First-principles data

NaNbB$_{4}$ (P6/mmm) by r²SCAN => reflectance at 450 nm 39 %, reflectance at 550 nm 44 %, reflectance at 633 nm 47 %, reflectance at 650 nm 47 %
Ti6O2N (Pnnm) by r²SCAN => reflectance at 450 nm 48 %, reflectance at 550 nm 51 %, reflectance at 633 nm 51 %, reflectance at 650 nm 52 %
YAuGa (C2/m) by r²SCAN => reflectance at 450 nm 43 %, reflectance at 550 nm 49 %, reflectance at 633 nm 55 %, reflectance at 650 nm 56 %
V$_{5}$Cr$_{4}$Ni (P4/mmm) by r²SCAN => reflectance at 450 nm 58 %, reflectance at 550 nm 55 %, reflectance at 633 nm 51 %, reflectance at 650 nm 50 %
Ba2Pt6SnP (C2/m) by r²SCAN => reflectance at 450 nm 48 %, reflectance at 550 nm 52 %, reflectance at 633 nm 53 %, reflectance at 650 nm 53 %
Ti$_{4}$NbN$_{2}$ (R$\bar{3}$m) by r²SCAN => reflectance at 450 nm 50 %, reflectance at 550 nm 52 %, reflectance at 633 nm 53 %, reflectance at 650 nm 54 %
SrAu6Ga2 (C2/m) by r²SCAN => reflectance at 450 nm 58 %, reflectance at 550 nm 66 %, reflectance at 633 nm 70 %, reflectance at 650 nm 70 %
MgTiNi$_{2}$Sn$_{2}$ (R3m) by r²SCAN => reflectance at 450 nm 51 %, reflectance at 550 nm 50 %, reflectance at 633 nm 49 %, reflectance at 650 nm 48 %
Ca$_{3}$Pd$_{3}$Cu$_{2}$ (Cmcm) by r²SCAN => reflectance at 450 nm 42 %, reflectance at 550 nm 50 %, reflectance at 633 nm 54 %, reflectance at 650 nm 55 %
Cs$_{2}$PbF$_{5}$ (Immm) by r²SCAN => reflectance at 450 nm 5 %, reflectance at 550 nm 4 %, reflectance at 633 nm 5 %, reflectance at 650 nm 5 %
MoIr$_{2}$Si$_{3}$ (Pmc2$_{1}$) by r²SCAN => reflectance at 450 nm 39 %, reflectance at 550 nm 40 %, reflectance at 633 nm 43 %, reflectance at 650 nm 44 %
InAs$_{3}$ (R$\bar{3}$m) by r²SCAN => reflectance at 450 nm 49 %, reflectance at 550 nm 49 %, reflectance at 633 nm 52 %, reflectance at 650 nm 52 %
Pt5Cu2Al (Pbam) by r²SCAN => reflectance at 450 nm 60 %, reflectance at 550 nm 65 %, reflectance at 633 nm 68 %, reflectance at 650 nm 69 %
TiMn2Co (F-43m) by r²SCAN => reflectance at 450 nm 54 %, reflectance at 550 nm 58 %, reflectance at 633 nm 58 %, reflectance at 650 nm 58 %
NbCoZn (P$\bar{6}$2m) by r²SCAN => reflectance at 450 nm 59 %, reflectance at 550 nm 60 %, reflectance at 633 nm 61 %, reflectance at 650 nm 61 %
Pd$_{3}$Zn$_{3}$Al$_{2}$ (P$\bar{6}$2m) by r²SCAN => reflectance at 450 nm 57 %, reflectance at 550 nm 61 %, reflectance at 633 nm 62 %, reflectance at 650 nm 62 %
Ba$_{2}$AgAl$_{2}$ (C2/c) by r²SCAN => reflectance at 450 nm 48 %, reflectance at 550 nm 52 %, reflectance at 633 nm 51 %, reflectance at 650 nm 52 %
V$_{2}$Co$_{3}$Ni$_{3}$ (Pmmm) by r²SCAN => reflectance at 450 nm 68 %, reflectance at 550 nm 66 %, reflectance at 633 nm 69 %, reflectance at 650 nm 69 %
HfNb$_{3}$ (Cmcm) by r²SCAN => reflectance at 450 nm 49 %, reflectance at 550 nm 51 %, reflectance at 633 nm 64 %, reflectance at 650 nm 66 %
HfNi$_{4}$Al$_{3}$ (P4/mmm) by r²SCAN => reflectance at 450 nm 46 %, reflectance at 550 nm 44 %, reflectance at 633 nm 43 %, reflectance at 650 nm 43 %
Sc$_{4}$RuRh (P4/mmm) by r²SCAN => reflectance at 450 nm 38 %, reflectance at 550 nm 41 %, reflectance at 633 nm 48 %, reflectance at 650 nm 50 %
LaIrAl$_{2}$ (Cmcm) by r²SCAN => reflectance at 450 nm 47 %, reflectance at 550 nm 51 %, reflectance at 633 nm 53 %, reflectance at 650 nm 53 %
FePd$_{6}$Ag (P4/mmm) by r²SCAN => reflectance at 450 nm 65 %, reflectance at 550 nm 69 %, reflectance at 633 nm 68 %, reflectance at 650 nm 68 %
La$_{3}$Mg$_{3}$Ir$_{2}$Pd (P$\bar{6}$2m) by r²SCAN => reflectance at 450 nm 53 %, reflectance at 550 nm 52 %, reflectance at 633 nm 54 %, reflectance at 650 nm 54 %